We ran DFT-LDA on the (100) facet of Ge₄Sn₃ [C2/m] (14.1 Å film, hydrogen-capped) (remark: doubtful: it includes the strain energy of another functional's geometry) and found that its surface energy γ relative to the bulk crystal and gas-phase H₂ is 0.265 J m⁻². We ran revTPSS on the (001) facet of silicon (Si) [P2₁/m] (15.7 Å film, hydrogen-capped) (remark: doubtful: it includes the strain energy of another functional's geometry) and found that its surface energy γ relative to the bulk crystal and gas-phase H₂ is 0.070 J m⁻². When the (110) surface of SnSi2Ge3 [Cmc21] (7.9 Å film, hydrogen-capped) is calculated with WC (remark: doubtful: it includes the strain energy of another functional's geometry), the surface energy γ relative to the bulk crystal and gas-phase H₂ is 0.276 J m⁻². When the (100) surface of Ge3Si [P21/m] (13.7 Å film, hydrogen-capped) is calculated with DFT (PBEsol), the surface energy γ relative to the bulk crystal and gas-phase H₂ is 0.302 J m⁻². When the (010) surface of GeSi5 [P21/m] (3.9 Å film, hydrogen-capped) is calculated with DFT (PBEsol), the surface energy γ relative to the bulk crystal and gas-phase H₂ is 0.187 J m⁻². When the (001) facet of ordered Sn₀.₂₅Ge₀.₇₅ [Cmcm] (8.3 Å film, hydrogen-capped) is calculated with PBEsol+D3(BJ) (remark: doubtful: it includes the strain energy of another functional's geometry), the surface energy γ relative to the bulk crystal and gas-phase H₂ is 0.563 J m⁻². We ran r2SCAN meta-GGA on the (010) surface of Si2GeSn [Fmm2] (19.4 Å film, hydrogen-capped) and found that its surface energy γ relative to the bulk crystal and gas-phase H₂ is 0.305 J m⁻². When the (100) facet of Ge₂Sn [I4̄m2] (4.2 Å film, hydrogen-capped) is calculated with r2SCAN meta-GGA, the surface energy γ relative to the bulk crystal and gas-phase H₂ is 0.366 J m⁻². We ran DFT (PBEsol) on the (100) surface of Sn2SiGe3 [I-4m2] (6.3 Å film, hydrogen-capped) and found that its surface energy γ relative to the bulk crystal and gas-phase H₂ is 0.331 J m⁻². We ran DFT-LDA on the (001) surface of SiSn [I213] (14.3 Å film, hydrogen-capped) (remark: doubtful: it includes the strain energy of another functional's geometry) and found that its surface energy γ relative to the bulk crystal and gas-phase H₂ is -0.035 J m⁻². When the (010) facet of ordered Sn₀.₅Ge₀.₂₅Si₀.₂₅ [Pm] (14.8 Å film, hydrogen-capped) is calculated with DFT (PBEsol), the surface energy γ relative to the bulk crystal and gas-phase H₂ is 0.271 J m⁻². When the (010) facet of ordered Sn₀.₂₅Si₀.₂₅Ge₀.₅ [Imm2] (13.6 Å film, hydrogen-capped) is calculated with DFT-LDA (remark: doubtful: it includes the strain energy of another functional's geometry), the surface energy γ relative to the bulk crystal and gas-phase H₂ is 0.336 J m⁻². When the (001) facet of ordered Ge₀.₄Si₀.₆ [C2/c] (9.3 Å film, hydrogen-capped) is calculated with DFT (PBEsol), the surface energy γ relative to the bulk crystal and gas-phase H₂ is 0.306 J m⁻². We ran PET-OMAD-S (machine-learned potential) on the (100) surface of Ge5Si [P21] (11.8 Å film, hydrogen-capped) and found that its surface energy γ relative to the bulk crystal and gas-phase H₂ is 0.336 J m⁻². When the (101) facet of ordered Sn₀.₂Ge₀.₈ [I4₁/a] (9.9 Å film, hydrogen-capped) is calculated with DFT (PBEsol), the surface energy γ relative to the bulk crystal and gas-phase H₂ is 0.425 J m⁻². When the (100) facet of ST12 germanium (8.9 Å film, hydrogen-capped) is calculated with PET-OMat-S (machine-learned potential), the surface energy γ relative to the bulk crystal and gas-phase H₂ is 0.320 J m⁻². We ran DFT (PBEsol) on the (101̄0) facet of ordered Sn₀.₅Ge₀.₅ [P6₃mc] (11.2 Å film, hydrogen-capped) and found that its surface energy γ relative to the bulk crystal and gas-phase H₂ is 0.369 J m⁻². When the (100) surface of Sn3Ge2Si [I-4m2] (6.5 Å film, hydrogen-capped) is calculated with HSE06 hybrid DFT (remark: doubtful: it includes the strain energy of another functional's geometry), the surface energy γ relative to the bulk crystal and gas-phase H₂ is 0.344 J m⁻². When the (001) facet of ordered Si₀.₅Ge₀.₅ [Pnnm] (7.9 Å film, hydrogen-capped) is calculated with DFT (PBEsol), the surface energy γ relative to the bulk crystal and gas-phase H₂ is 0.256 J m⁻². We ran DFT (PBEsol) on the (010) facet of Ge₂Si₃Sn [Cm] (8.0 Å film, hydrogen-capped) and found that its surface energy γ relative to the bulk crystal and gas-phase H₂ is 0.236 J m⁻². We ran PET-OMat-S (machine-learned potential) on the (100) surface of SnGeSi4 [I-4m2] (8.0 Å film, hydrogen-capped) and found that its surface energy γ relative to the bulk crystal and gas-phase H₂ is 0.118 J m⁻². When the (100) facet of ordered Ge₀.₈Si₀.₂ [C2/m] (11.5 Å film, hydrogen-capped) is calculated with r2SCAN meta-GGA, the surface energy γ relative to the bulk crystal and gas-phase H₂ is 0.469 J m⁻². When the (010) facet of GeSi₂Sn₃ [Cm] (4.2 Å film, hydrogen-capped) is calculated with PET-OMat-S (machine-learned potential), the surface energy γ relative to the bulk crystal and gas-phase H₂ is 0.212 J m⁻². We ran vdW-DF2 on the (010) facet of Ge₅Sn [P2₁/m] (8.2 Å film, hydrogen-capped) (remark: doubtful: it includes the strain energy of another functional's geometry) and found that its surface energy γ relative to the bulk crystal and gas-phase H₂ is 0.451 J m⁻².